Simulation summary

| compound | space group | case | method | remark | result |
|---|---|---|---|---|---|
| monoclinic ZrO₂ | - | Mo_Zr defect, charge 0, spin 1, about C1 symmetry, nucleus: O with 3 Zr at 2.17 to 2.27 Å, 1 Mo at 2.20 Å and 1 O at 2.50 Å, 2.2 Å from the atom with the most spin | r2SCAN on HSE06 geometries | - | ¹⁷O quadrupolar coupling constant CQ -1.82 MHz; net spin within the atom's Voronoi cell 0.022 electrons |
| bare (10-10) face of GaN | - | F atom (bonded to Ga of the surface; F-surface Ga 1.74 Å) of reacted NF3 (split into N2 (with N from the slab, on Ga) and 3 × F (on Ga)), coverage 1.01 per nm² | PBEsol ΔSCF on r2SCAN+rVV10 geometries | its lab check passed, but had no case like this; other products may be lower | F 1s binding energy (referenced to the vacuum level of the adsorbate-free surface, calibrated to one measured line) 689.09 eV |
| α-cristobalite SiO₂(101) surface with 4.9 single silanol groups per nm² | - | C atom (in C2H6OSSb; bonded to 3 H and C) of the adsorbed product of the step O-Sb(OEt)2* + H2S → O-Sb(OEt)(SH)* + EtOH (earlier: Sb(OEt)3 binds at O-H and loses OEt as EtOH), coverage 0.61 per nm² | PBEsol ΔSCF on r2SCAN+rVV10 geometries | not checked against measurements; the product may have lower forms; less sure, as electrons probably drifted into a level that the hole pulls down | core-level C 1s binding-energy shift (relative to C bonded to 3 H and C in gaseous Sb(OEt)3) -0.15 eV |
| dissociation of adsorbed RhF₄ into adsorbed RhF₃ and F on Al/Rh-terminated RhAl(110) with 7.9 preadsorbed C atoms per nm² | - | 1.01 nm² cell | harmonic transition-state theory on r2SCAN+rVV10//rev-vdW-DF2 | the same calculation in rev-vdW-DF2 missed its lab check on clean surfaces' barriers; the surface itself rearranges; the layer rearranges into a lower form than its reference; the layer has a lower arrangement that the search missed; counts from the reactant's rearranged layer; may include a further rebuilding of the surface; the layer is metastable; no saddle was found on the path; further bonds break past the saddle | log10 k_fwd (s⁻¹) at 200 °C 13.0; log10 k_fwd (s⁻¹) at 300 °C 13.1; log10 k_fwd (s⁻¹) at 400 °C 13.1 |
| quartz-type GeO₂ | - | P_Ge–Al_Ge, charge +1, spin 1/2, about C1 symmetry, nucleus: Al with 4 O at 1.69 to 1.85 Å, part of the defect, 1.85 Å from the atom with the most spin | DD-PBE0 on HSE06 geometries | HSE06, which gave the structure, may spread the hole too far; the isotropic part lacks core polarization | isotropic ²⁷Al HFCC -25.8 MHz; axial part b of the aluminum-27 hyperfine interaction (A∥ = A_iso + 2b) 1.19 MHz |
| B1-phase ZnO with Na occupying 16.7% and Y occupying 16.7% of cation sites | - | stress-free, one quasi-random Zn32Na8Y8O48 cell | DFT-r2SCAN | the same calculation in r2SCAN+rVV10 missed its lab check | energy relative to the wurtzite phase 6.4 meV per formula unit |
| gaseous GeCl3 | - | name: trichlorogermyl radical | G0W0@ωB97X-D3(BJ)//ωB97X-D3(BJ) | not checked against measurements | IE of occupied level 13, numbered from the top with degenerate levels merged 26.3 eV |
| the gas-phase dissociation Sb(NMe2)3 → Sb(NMe2)2 + NMe2 | - | - | CCSD(T)//ωB97X-D3(BJ) | not checked against measurements | energy required to break the bond at T = 0 K 2.43 eV |
| a-GaZnO (Ga:Zn = 1:2) | - | Zn atom (bonded to 4 O; 3.82 Å from the defect) at interstitial H (charge +1; as a hydroxyl; nearest metals Zn at 2.3 Å, Zn at 2.4 Å, Ga at 2.5 Å, Zn at 2.5 Å and Zn at 2.5 Å) | DFT-r2SCAN | such values missed their lab check; a learned potential made the glass | zinc-67 quadrupolar coupling C_Q 28.9 MHz; quadrupolar asymmetry 0.65 |
| transformation of HCl plus Hf(OH)(OSiH₃)₃ into SiH₃(OH) plus HfCl(OH)(OSiH₃)₂ under aqueous conditions | - | undissociated molecules at 1 mol/L in pure water, no explicit solvent | ωB97M-V/C-PCM//B3LYP-D4 | checked against only a few measurements | reaction free energy at 25 °C -17.0 kJ mol⁻¹ |
| Cl-covered Ta(110) (0.8 Cl atoms per nm² on the terrace) | - | etch step *Ta + *Cl → TaCl(g) (the Ta is an adatom, and takes Cl from the terrace), 1.23 nm² cell | r2SCAN+rVV10 | not checked against measurements; the open-shell product is less sure | energy change of reaction through to fully separated products 7.18 eV; ΔE_des of the gaseous product 6.57 eV; energy cost of releasing the gaseous product from its lowest adsorbed form found 6.70 eV |
| m-ZrO₂ (-111) slab in vacuum (P21/c, 6 cation layers) | - | bare, doped with 1 Nb for Zr and 1 N for O per 44 Å² cell, dopants in the middle layers | r2SCAN+rVV10 | not checked against measurements | solution energy of niobium for host + monoclinic NbON → Nb-doped host + monoclinic ZrO₂ 0.553 eV per Nb; absolute difference in vacuum-level step between the doped and undoped films 0.06 eV |
| the aqueous cleavage of the Hf-O bond of Hf(OH)3-OHf(OH)3 (a cluster model of HfO2) by HF | - | 4 further explicit waters, etchant at 1 mol/L, a path on which the metal first binds the new group | ωB97M-V/SMD//B3LYP-D4 | this method missed its lab check; includes the metal's uptake of water; the metal may hold too few waters; forms with a further bridge, which can be much lower, were left out | electronic complexation energy (reactant complex minus separated reactants) -199.3 kJ mol⁻¹; electronic energy of transition state 1 (hafnium–fluorine bond formation) referenced to the infinitely separated reactants -168.8 kJ mol⁻¹; electronic energy of INT1 (scissile bond intact, new group other than water bound to the metal) relative to the isolated reactants -247.5 kJ mol⁻¹; electronic energy ΔE of the second TS (transfer of 2 H) measured from the separated reactants -177.0 kJ mol⁻¹; electronic energy of the second intermediate (bond intact, new non-water ligand on the metal) relative to separated reactants -192.5 kJ mol⁻¹; E_elec(TS3, Hf–O cleavage) − ΣE_elec(isolated reactants) -185.3 kJ mol⁻¹ |
| N dopant at the O site of amorphous In-Zn-O with cation ratio In:Zn = 1:2 | - | at an O site originally bonded to Zn at 2.00 Å, In at 2.08 Å, Zn at 2.09 Å, In at 2.09 Å | DFT-HSE06 | a learned potential made the glass; not checked against measurements, and a related check on crystals missed; a single hole may be bound too weakly; one site in one model; may include the glass's own relaxation; includes a lasting rearrangement of the glass | (0/+1) donor level below the conduction band -0.33 eV; (0/+1) donor level above the valence band 2.43 eV |
| amorphous In-Zn oxide (In:Zn = 2:1) | - | In atom (with a share of the trapped electrons; neighbours O at 2.11, 2.22, 2.35 and 2.47 Å; nearest metal In at 2.85 Å; 1.99 Å from the defect) at an O vacancy holding one H (charge -1; as H on metal; the missing O was bonded to 3 In; nearest metals In at 1.9 Å, In at 2.0 Å, In at 2.7 Å, Zn at 3.0 Å and Zn at 3.1 Å) | HSE06 on r2SCAN geometries | such values missed their lab check, which had only other elements; a learned potential made the glass; it may ionize in a larger cell; metals trap two of the electrons, and in HSE06 such forms are almost never as stable as charge +1 | ¹¹⁵In nuclear quadrupole coupling constant (C_Q) -294 MHz; quadrupolar asymmetry 0.81 |
| H₂ on the Al-precovered (14.3 atoms nm⁻²), Al/Co-terminated CoAl(110) surface | - | 0.91 nm² cell | rev-vdW-DF2 | this method missed its lab check on clean surfaces; an adsorbed state may be short-lived | E_ads (negative if bound) -0.06 eV |
| zinc-blende InP | F-43m | In on P's site, charge +3, spin 1/2, about Cs symmetry, nucleus: In with 4 P at 2.54 to 2.61 Å, 5.8 Å from the atom with the most spin, mean of 2 alike | DD-PBE0 on HSE06 geometries | this charge is never the stable one | net spin within the atom's Voronoi cell 0.018 electrons |
| Co | Fm-3m, no. 225 | ledge along [010] on the (100)-oriented surface, unreconstructed, one layer high, from the vicinal (301) surface with terraces 5.2 Å wide, for the Co atom with 8 neighbours within 2.94 Å | DFT-PBEsol | - | outward displacement from the bulk position normal to the vicinal surface -0.08 angstrom; average change from bulk in the lengths of bonds to neighboring atoms -1.6 %; centre of the occupied d band (εd − EF) -2.06 eV; site-resolved magnetic moment 1.77 μ_B |
| Tb-substituted Pbca ZrO₂ (antipolar orthorhombic), Tb/(all cations) = 12.5%, compensating O vacancy site fraction = 3.12% | - | stress-free, one quasi-random Zr28Tb4O62 cell | DFT-PBEsol | not checked against measurements | shortest cell edge in the pseudocubic setting 5.077 angstrom; intermediate pseudocubic lattice constant 5.137 angstrom; longest edge of the pseudocubic cell 5.265 angstrom |
| single Co adatom on Cu(100) covered by one pseudomorphic Pd layer | - | - | DFT-PBEsol | the same calculation in r2SCAN+rVV10 missed its lab check on metal adatoms; the adatom is partly embedded, or the surface buckles under it; the added element's arrangement is assumed | adsorption energy relative to the free atom (negative = bound) -4.260 eV |
| adsorbed OH on Mo(110) with preadsorbed I at 6.2 atoms/nm² | - | 1.12 nm² cell | rev-vdW-DF2 | - | minimum adsorbate–surface O–Mo distance 2.12 angstrom; O–H bond length in the adsorbate 0.98 angstrom |
| Ti5Si3 | P63/mcm | interstitial O next to a vacancy of Ti, vacancy on the 4d Ti site | RPBE + defect scattering theory | not checked against measurements; only the initial slope, as a whole at.% may add far less; only metastable, as the same atoms are lower as a pair | orientationally averaged specific residual resistivity (dilute limit) 119 μΩ cm per at.% |
| clean zincblende ZnS(110) | - | etch step *SH + *SH → *S + H2S(g) (H2S forming from SH and a neighbouring SH; once the site has reacted with 2 HF), 1.22 nm² cell | r2SCAN+rVV10 | the initial surface has a lower form; the initial surface may have a lower form | ΔE_ZPE for the reaction to the separated products -0.08 eV |
| SiH₃Cl on the Ni-precovered (7.8 atoms nm⁻²), Ni/Si-terminated NiSi(111) surface | - | 1.16 nm² cell | RPBE//rev-vdW-DF2 | the same calculation in rev-vdW-DF2 missed its lab check on clean surfaces; an adsorbed state may be short-lived; it may split as it lands | E_ads (negative if bound) -0.54 eV |